First-principles data

crystal & system & functional & remark & E_seg vs. substitutional solute in bulk NiSi (E_seg < 0: segregation favored) [eV] \\
\hline
substitutional Sn on Si sites at the (011) twin boundary of MnP-type NiSi & solute on the Si site 2.0 Å away from the interface plane, boundary area of 0.66 nm² per solute atom & DFT-r2SCAN & not checked against measurements & 0.01 \\